Simulation summary

At the RPBE//rev-vdW-DF2 level, OH* on CO-precovered Mo(110), 12.5 CO nm⁻² (supercell area of 1.12 nm²) (remark: the same calculation in rev-vdW-DF2 missed its lab check on clean surfaces) shows a formation energy w.r.t. H2O(g) + H2(g) of 0.14 eV and an adsorption energy difference from the bare surface (positive if weaker) of 1.02 eV. According to HSE06, substitutional nitrogen on the silicon site in the vicinity of the polar-face 4H-SiC/SiO2 interface (0.6 Å into the 4H-SiC from interface 2, the C face, (000-1), of 4H-SiC against SiO2, at a site bonded to 4 C, Fermi level at the VBM of 4H-SiC, against N2 molecules and Si) (remark: one site in one model; includes a wider rearrangement of the stack; its depth differs with its charge; not checked against measurements) has an E_form(q = +2) of 1.47 eV.